PtAl [P213], free-standing 1.5 nm diameter [110] nanowire, 84 atoms per repeat, as Al42Pt42
functional: r2SCAN
broken-bond fraction of the ideal bulk-truncated structure (bulk bonds ≤ 3.12 Å): 18 %
share of atoms with fewer nearest neighbours than in the bulk (ideal cut): 57 %

gas-phase dissociative ionization e⁻ + Sn(OH)(Me-amd) → Sn(Me-amd)⁺ + OH + 2 e⁻, Me-amd: N,N'-dimethylacetamidinato
functional: B2GP-PLYP-D3(BJ)//ωB97X-D3(BJ)
remark: not checked against measurements
thermochemical threshold E_th(0 K): 9.51 eV

a shorted capacitor of wurtzite Al0.67Sc0.33N (0001) between Ir(111) electrodes, 8 cation planes thick, ordered alloy with zigzag chains of the rarer cation, fcc Ir strained to fit the film, abrupt single-domain model, at the interface that the polarization points away from
functional: r2SCAN+rVV10
remark: not checked against measurements
interface distance d from the film's terminal cations to the electrode's first atomic layer: 2.52 Å
intralayer buckling of the electrode's 1st layer: 0.10 Å
σ_Bader (electrode half next to the interface): 1.21 e/nm²
mean Bader charge on the outermost nitrogen atoms of the film: -1.85 e
z(outermost N) − z(outermost cations) in the film (z pointing outward): 0.68 Å

single Ir_ad on TiN(111) + 1 ML O (adlayer at the next N lattice positions), no reaction with the surface
functional: PBEsol
remark: the same calculation in r2SCAN+rVV10 missed its lab check; rests on an intact structure that is metastable against reacting with the surface; an idealized termination
E_b = E_slab + E_atom − E_slab+atom: 2.25 eV

the gas-phase dissociative electron attachment e⁻ + RuCp(dmpd) → Ru(dmpd)⁻ + Cp, dmpd: 2,4-dimethylpentadienyl
functional: B2GP-PLYP-D3(BJ)//ωB97X-D3(BJ)
remark: not checked against measurements
thermochemical threshold E_th(0 K): 5.12 eV

amorphous 1:1:2 indium-gallium-zinc oxide, In atom (with a share of the trapped electrons; neighbours O at 2.09, 2.12 and 2.15 Å; nearest metal Zn at 2.65 Å; 2.56 Å from the defect) at interstitial H (charge -1; as a hydroxyl; nearest metals In at 2.5 Å, In at 2.6 Å, Zn at 2.6 Å, Zn at 2.8 Å and In at 2.9 Å)
functional: r2SCAN
remark: not checked against measurements; a learned potential made the glass; metals trap two of the electrons, and in HSE06 such forms are almost never as stable as charge +1; without the cell's charged background, about 0.2 eV higher per unit of positive charge; with the core hole its sign may differ
initial-state In 1s core-level binding energy shift relative to the In average in the defect-free film: 0.03 eV
initial-state indium 1s core-electron binding energy minus that of the same atom without the defect: 0.14 eV

monoclinic hafnium dioxide, H–Zr defect pair (Hᵢ–Zr_{Hf}), net spin moment: 0 μB for charge +1, 1 μB for charge 0
functional: r2SCAN
remark: one charge is never the lowest (negative U)
generalized coordinate change ΔQ, charge states +1/0: 1.81 amu^½ Å
max. atomic displacement, +1/0: 0.17 Å

amorphous In-Ga-Zn oxide (In:Ga:Zn = 1:4:1), O atom (bonded to 3 Ga; 3.80 Å from the defect) at an O vacancy (charge +2; the missing O was bonded to 1 In and 2 Ga; nearest metals Ga at 1.7 Å, Ga at 2.1 Å, In at 2.8 Å, Zn at 3.0 Å and Ga at 3.4 Å)
functional: LAK on r2SCAN geometries
remark: such values missed their lab check; a learned potential made the glass
¹⁷O C_Q: 6.18 MHz

a-Al₂O₃ between platinum (111) contacts, Al atom (bonded to 3 O at 1.75 to 1.80 Å and 2 Pt at 2.55 to 2.73 Å; 2.2 Å into the amorphous Al2O3 from the electrode's outer plane) in a stack
functional: r2SCAN
remark: one small model of the interface
q_Bader(Al) in the ground state: 2.52 e
screening charge (electrons gained) on the core-hole atom in bands within roughly 1 eV of E_F: 0.03

gas-phase reaction Rh(hfac)(chd) + H2 → RhH(chd) + Hhfac, chd: 1,3-cyclohexadiene, hfac: hexafluoroacetylacetonato
functional: CCSD(T)//PBE0-D3(BJ)
remark: not checked against measurements
enthalpy change of the reaction at 298 K: 210.5 kJ mol⁻¹

amorphous Ga-Zn mixed oxide with a molar Ga-to-Zn ratio of 2:1, Ga atom (bonded to 4 O; 3.70 Å from the defect) at an O vacancy holding one H (charge -1; as H on metal; the missing O was bonded to 2 Ga and 1 Zn; nearest metals Ga at 1.3 Å, Ga at 2.0 Å, Zn at 2.1 Å, Ga at 3.1 Å and Ga at 3.3 Å)
functional: r2SCAN
remark: such values missed their lab check; a learned potential made the glass; metals trap two of the electrons, and in HSE06 such forms are almost never as stable as charge +1; the sign means little, as η is near 1
⁷¹Ga C_Q: 21.6 MHz
electric field gradient asymmetry parameter: 0.93

[CrCl₂(H₂O)₄]⁺ in aqueous solution, quartet state, octahedral geometry
functional: B3LYP-D4/C-PCM with no outer waters
d(Cr–Cl): 2.306 Å
shortest Cr–OH2 bond length: 2.029 Å
Cr–H2O bond length (max): 2.034 Å

Si(100)-(2×1), with one Cl on each dimer atom, C atom (in C2H6N; bonded to 3 H and N; one of 4 alike) of reacted Sn(NMe2)4 (split into C4H12Cl2N2Sn (with Cl2 from the slab, with no bond to the surface) and 2 × C2H6N (on Si)), coverage 0.85 per nm²
functional: PBEsol ΔSCF on r2SCAN+rVV10 geometries
remark: its lab check passed, but had no case like this; other products may be lower
E_B(C 1s) (adsorbate-free surface E_vac = 0, calibrated to one experimental line): 290.22 eV

cubic cobalt disilicide (CoSi₂) [Fm-3m, No. 225], fluorite structure, [111] tension at a constant hydrostatic pressure of 8 GPa, other stress components relaxed, stress and strain relative to the hydrostatic state
functional: r2SCAN
remark: the structure may change to another form before the highest stress; past the first instability in r2SCAN
transverse strain perpendicular to the loading direction and to [1-10] at 25% tensile strain: -5.9 %
transverse strain perpendicular to the loading direction and to [1-10] at 27.5% tensile strain: -6.4 %
transverse strain perpendicular to the loading direction and to [1-10] at 30% tensile strain: -6.8 %
transverse strain perpendicular to the loading direction and to [1-10] at 32.5% tensile strain: -7.4 %
transverse strain perpendicular to the loading direction and to [1-10] at 35% tensile strain: -8.0 %

α-quartz silicon dioxide [P3₂21, No. 154], substitutional C on the O site, charge 0, spin 1, about C1 symmetry, nucleus: O with 2 Si at 1.61 to 1.62 Å, 2.79 Å from the atom with the most spin
functional: DD-PBE0 on HSE06 geometries
Fermi contact hyperfine coupling a_iso of ¹⁷O: -2.44 MHz
A_dip(¹⁷O) (A∥ = A_iso + 2A_dip): -2.02 MHz
¹⁷O quadrupole coupling constant: -5.26 MHz
local spin population from Voronoi analysis: 0.025 electrons

hexagonal Nb₃Se₄ [P6₃/m, No. 176], r2SCAN-optimized geometry
functional: r2SCAN + Boltzmann transport with a constant mean free path
remark: not checked against measurements
three-axis-averaged transverse orbital Δρ/ρ(0) at Bℓ = 100 T nm (ℓ the mean free path): 1.5 %
three-axis-averaged transverse orbital Δρ/ρ(0) at Bℓ = 1000 T nm (ℓ the mean free path): 56 %
longitudinal orbital MR ratio [ρ(B) − ρ(0)]/ρ(0) at Bℓ = 100 T nm, three-axis mean: 0.82 %
longitudinal orbital MR ratio [ρ(B) − ρ(0)]/ρ(0) at Bℓ = 1000 T nm, three-axis mean: 28 %

amorphous form of InGaZnO₄, O atom (bonded to 1 Ga and 2 Zn; 3.82 Å from the defect) at interstitial H (charge +1; as a hydroxyl; nearest metals Ga at 2.3 Å, In at 2.7 Å, In at 2.8 Å, Ga at 2.8 Å and In at 3.0 Å)
functional: r2SCAN
remark: not checked against measurements; a learned potential made the glass; without the cell's charged background, about 0.2 eV higher per unit of positive charge; with the core hole its sign may differ
initial-state O 1s core-level binding energy shift relative to the O average in the defect-free film: -0.15 eV
initial-state oxygen 1s core-electron binding energy minus that of the same atom without the defect: 0.27 eV

MoO₂I₂* dissociation to MoO₂I* + I* at the (110) surface of molybdenum
functional: harmonic transition-state theory on rev-vdW-DF2
remark: this method missed its lab check on barriers; a bond is so stretched that an adsorbate may be little more than its pieces; it probably has a faster way to split
log10 k_b (s⁻¹ per site, unit coverages) at 300 °C: 6.3

amorphous In-Ga-Zn oxide (In:Ga:Zn = 5:1:6), O atom (bonded to 4 Zn; 2.61 Å from the defect) at an O vacancy (charge +2; the missing O was bonded to 1 In, 1 Ga and 2 Zn; nearest metals Zn at 2.0 Å, Ga at 2.1 Å, In at 2.3 Å, Zn at 2.8 Å and Zn at 3.0 Å)
functional: LAK on r2SCAN geometries
remark: such values missed their lab check; a learned potential made the glass
¹⁷O C_Q: -1.99 MHz

gaseous ZnFBr⁻, doublet, anion of: bromofluorozinc
functional: ωB97X-D3(BJ)
zero-point energy E_ZP: 0.050 eV

bare ruthenium(0001), reaction Hf(NMe2)4 → Hf(NMe2)3* + NMe2* (Hf(NMe2)4 = tetrakis(dimethylamido)hafnium) at a full inhibitor layer of 2,2,6,6-tetramethyl-3,5-heptanedione (enol) (bound by Hthd → C11H19O2* + ½ H2; 1.9 per nm²), at a gas pressure of 10 Pa, in a 1.57 nm² simulation cell
functional: transition-state theory on optB88-vdW//r2SCAN+rVV10
remark: not checked against measurements; from a constrained structure, not a true saddle; the final products' energy is unknown; with estimated vibrations
log10 of the net rate per site in s⁻¹ at 150 °C, ignoring competing reactions: -56.8
log10 of the net rate per site in s⁻¹ at 250 °C, ignoring competing reactions: -47.3
log10 of the net rate per site in s⁻¹ at 350 °C, ignoring competing reactions: -40.7

cubic purple gold (AuAl₂) [Fm-3m, No. 225], Au self-interstitial, non-split, open-site interstitial, lowest E_f of those found
functional: PBEsol + dilute-defect thermodynamics with r2SCAN vibrations
remark: not checked against measurements
log10 of the equilibrium defect site fraction (per lattice site) at 400 °C, on-stoichiometry: -9.7
log10 c_eq (per lattice site) at 400 °C, Al-rich by 0.2 at.%: -14.2
log10 c_eq (per lattice site) at 400 °C, Au-rich by 0.2 at.%: -5.2

gaseous Hf(NMe2)3(OiPr), name: tris(dimethylamido)(isopropoxo)hafnium
functional: PBE0-D3(BJ)//ωB97X-D3(BJ)
remark: not checked against measurements; the ion is at best metastable
EA_ad: -0.59 eV
vertical electron detachment energy of the anion: 0.50 eV

BPSG (Si₂₈B₆P₄O₇₅ model, Si:B:P = 14:3:2), reaction P-O + HF → P-F + H-O of one molecule with one P-O bond, at one 1.57 Å bond picked for a low transition state and for a low product, with the attacked P bonded to 4 O, and the leaving O to 1 P and 1 Si at an angle of 151° to the bond
functional: transition-state theory on r2SCAN+rVV10
remark: not checked against measurements; the glass is a bond-switching model; other bonds change too; the highest of 2 saddles; the H passes by way of another atom; a higher saddle may lie on the way; no tunnelling or back reaction
log₁₀ A (pre-exponential factor A in s⁻¹, with zero-point correction, 900 °C): 11.7